First-principles data

Formula, Symmetry, Method, Density ρ [g/cc], Cohesive energy (E_coh) [eV/atom], expt.
MnBr2, P-3m1, r²SCAN+rVV10, 4.49, 3.36, "density = 4.39 g/cm³ (hexagonal), cohesive energy = 3.09 eV per atom (heats of formation)"